DFT results

Formula & Case & Functional & Remark & Result \\
\hline
aqueous cleavage of the Ge-H bond of GeH(GeH3)2-H (a cluster model of germanium) by HO2⁻ (keeping its O-O bond) & reactants plus 3 explicit H2O, etchant conc. 1 M, direct non-adduct route & ωB97M-V/C-PCM//B3LYP-D4 & this method missed its lab check; the change with temperature is unreliable; ωB97M-V's barriers for Ge and SiGe are far above those from measured etch rates & log10(k_Eyring/s⁻¹) per bond at 80 °C with 1 mol/L etchant -7.1 \\
water-induced Si–O bond scission in aqueous SiF3-OSi(OH)F2 (a molecular model of SiO2) & extra explicit H2O: 3, medium: pure water, mechanism: associative & ωB97M-V/C-PCM//B3LYP-D4 & this method missed its lab check; the change with temperature is unreliable & log10 of the reaction rate per bond in 1/s from the Eyring equation for pure water at 80 °C 7.7; log10 of the reaction rate per bond in 1/s from the Eyring equation for pure water at 160 °C 6.9 \\
oxidative attack of aqueous H2O2, together with HF, on the Si–Ge bond of the SiGe model cluster Si(GeH3)(OH)2-GeH3 & extra explicit H2O: 3, etchant: 1 M and preassociated, oxidation: multistep & ωB97M-V/C-PCM//B3LYP-D4 & this method missed its lab check; the change with temperature is unreliable; ωB97M-V's barriers for Ge and SiGe are far above those from measured etch rates & lg(k/s⁻¹) per bond from Eyring theory at 80 °C and c(preassociated etchant) = 1 mol/L -1.3 \\
aqueous cleavage of the B-O bond of B(OH)2-OPO(OH)2 (a cluster model of borophosphosilicate glass) by HF2⁻ & 3 additional explicit water molecules, 1 M etchant, associative mechanism & LC-ωPBE-D3(BJ)/SMD//B3LYP-D4 & this method missed its lab check; the change with temperature is unreliable & log10(k_Eyring/s⁻¹) per bond at 80 °C with 1 mol/L etchant 7.5 \\
F⁻-assisted aqueous reaction Si(NH2)2F-NHSiH3 + H2O (Si–N cleavage, silicon nitride cluster model) & 3 additional explicit water molecules, 1 M etchant, associative mechanism & r2SCAN-D4/SMD//B3LYP-D4 & this method missed its lab check; the change with temperature is unreliable; probably overstates the barrier, as another protonated group would leave first; ωB97M-V's Si-N barriers are far below those from measured etch rates & log10(k_Eyring/s⁻¹) per bond at 80 °C with 1 mol/L etchant 2.6 \\
F⁻ attack on SiH3-OH with Si–O bond breaking in aqueous medium & 3 additional explicit water molecules, 1 M etchant, associative mechanism & ωB97M-V/C-PCM//B3LYP-D4 & this method missed its lab check; the change with temperature is unreliable; rough, as its top isn't a saddle & log10(k_Eyring/s⁻¹) per bond at 80 °C with 1 mol/L etchant -0.9 \\
the aqueous cleavage of the Ta-N bond of TaO(OH)2-NHTaO(OH)2 (a cluster model of the oxidised surface of a nitride of Ta) by HO2⁻ (keeping its O-O bond) & 3 further explicit waters, etchant at 1 mol/L, a path on which the metal first binds the new group & r2SCAN-D4/SMD//B3LYP-D4 & this method missed its lab check; the change with temperature is unreliable; a lower path may exist; the metal has fewer neighbors than in many solids, so may react far more easily than its film; the metal may hold too few waters; ωB97M-V's barriers on metals are below measured ones; forms with a further bridge, which can be much lower, were left out & log10(k_Eyring/s⁻¹) per bond at 80 °C with 1 mol/L etchant 4.6 \\
the aqueous cleavage of the Sc-N bond of Sc(OH)2(H2O)-NHSc(OH)2(H2O) (a cluster model of ScN) by HF & 3 further explicit waters, etchant at 1 mol/L, a path on which the metal first binds the new group & r2SCAN-D4/SMD//B3LYP-D4 & this method missed its lab check; the change with temperature is unreliable; the metal has fewer neighbors than in many solids, so may react far more easily than its film; the metal may hold too few waters; ωB97M-V's barriers on metals are below measured ones; forms with a further bridge, which can be much lower, were left out & log10(k_Eyring/s⁻¹) per bond at 80 °C with 1 mol/L etchant 4.4 \\
the aqueous cleavage of the Ga-P bond of GaCl2(H2O)-PH2 (a cluster model of GaP) by water & 3 further explicit waters, in pure water, hydrolysis & ωB97M-V/C-PCM//B3LYP-D4 & this method missed its lab check; the change with temperature is unreliable; the metal has fewer neighbors than in many solids, so may react far more easily than its film; the metal may hold too few waters; ωB97M-V's barriers on metals are below measured ones & log10 of the reaction rate per bond in 1/s from the Eyring equation for pure water at 80 °C 3.6; log10 of the reaction rate per bond in 1/s from the Eyring equation for pure water at 160 °C 3.8 \\
reaction of the NH2O⁻ anion with Si(OSiH3)2F–OSiH3 (model compound for SiO2) that cleaves the Si–O linkage in water & 3 additional explicit water molecules, 1 M etchant, associative mechanism & r2SCAN-D4/SMD//B3LYP-D4 & this method missed its lab check; the change with temperature is unreliable & log10(k_Eyring/s⁻¹) per bond at 80 °C with 1 mol/L etchant 5.0 \\
the aqueous cleavage of the In-N bond of In(OH)2(H2O)-NH2 (a cluster model of InN) by HF & 3 further explicit waters, etchant at 1 mol/L, a path on which the metal first binds the new group & r2SCAN-D4/SMD//B3LYP-D4 & this method missed its lab check; the change with temperature is unreliable; the metal has fewer neighbors than in many solids, so may react far more easily than its film; the metal may hold too few waters; ωB97M-V's barriers on metals are below measured ones & log10(k_Eyring/s⁻¹) per bond at 80 °C with 1 mol/L etchant 5.1 \\
aqueous-phase rupture of the Si–O linkage in Si(OSiH3)2(OH)-OSiH3, a cluster mimicking SiO2, by OH⁻ in the presence of N(CH3)4⁺ & 3 additional explicit water molecules, 1 M preassociated etchant, associative pathway & ωB97M-V/C-PCM//B3LYP-D4 & this method missed its lab check; the change with temperature is unreliable & lg(k/s⁻¹) per bond from Eyring theory at 80 °C and c(preassociated etchant) = 1 mol/L 2.6 \\
aqueous cleavage of the Si-O bond of SiF-O at a corner of the cube Si8O12, whose other corners bear H (a cluster model of SiO2) by H3PO4 & 3 additional explicit water molecules, 1 M etchant, associative mechanism & PBE0-D3(BJ)/SMD//B3LYP-D4 & this method missed its lab check; the change with temperature is unreliable & log10(k_Eyring/s⁻¹) per bond at 80 °C with 1 mol/L etchant 0.5; log10(k_Eyring/s⁻¹) per bond at 160 °C with 1 mol/L etchant 0.7 \\
aqueous cleavage of the Si-H bond of Si(OSiH3)3-H (a cluster model of silicon's native oxide) by water (helped by F⁻) & 3 additional explicit water molecules, 1 M etchant, associative mechanism & r2SCAN-D4/SMD//B3LYP-D4 & this method missed its lab check; the change with temperature is unreliable & log10(k_Eyring/s⁻¹) per bond at 80 °C with 1 mol/L etchant 0.5 \\
the aqueous oxidation of the Si-Si bond of SiH(GeH3)2-SiH3 (a cluster model of SiGe) by H2O2 & 3 further explicit waters, etchant at 1 mol/L, one-step oxidation & LC-ωPBE-D3(BJ)/SMD//B3LYP-D4 & this method missed its lab check; the change with temperature is unreliable & log10(k_Eyring/s⁻¹) per bond at 80 °C with 1 mol/L etchant -11.5 \\
Si–O bond-breaking step in the wet etching of SiO2 (modeled by the Si(OH)3-OSi(OH)3 cluster) by aqueous HO2⁻ with retention of the etchant's O–O bond & 3 additional explicit water molecules, 1 M etchant, associative mechanism & ωB97M-V/C-PCM//B3LYP-D4 & this method missed its lab check; the change with temperature is unreliable & log10(k_Eyring/s⁻¹) per bond at 80 °C with 1 mol/L etchant 4.1 \\